Calculated properties

Task: estimate the transition-state theory on RPBE with r2SCAN+rVV10's prefactor result for a single Ru adatom on Cu(110) under 1.5% of biaxial tension (remark: not checked against measurements; the adatom is metastable, as it's lower once it enters or rearranges the surface; the prefactor is assumed, and may be tenfold off).
Answer: rate per path of exchange with a surface atom (25 °C) 6.6e+06 s⁻¹, rate per path of exchange with a surface atom (100 °C) 8.7e+07 s⁻¹, rate per path of exchange with a surface atom (250 °C) 1.7e+09 s⁻¹ and rate per path of exchange with a surface atom (400 °C) 8.4e+09 s⁻¹